DFT results

Q: What does r2SCAN+rVV10 give for W(110) surface alloy with 25 at.% Ru in the outermost layer (remark: the added element's arrangement is assumed)?
A: The d-band centre of top-layer Ru relative to the Fermi level is -1.54 eV and the d-band centre of top-layer W relative to the Fermi level is -0.11 eV.

Task: estimate the r2SCAN+rVV10 result for Ru_ML/Ir(111) (pseudomorphic) (remark: the added element's arrangement is assumed).
Answer: d-band centre of top-layer Ru relative to the Fermi level -1.53 eV

Task: estimate the r2SCAN+rVV10 result for the (0001) surface of ruthenium covered by one quarter of a monolayer of carbon (remark: the added element's arrangement is assumed).
Answer: d-band centre of top-layer Ru relative to the Fermi level -1.65 eV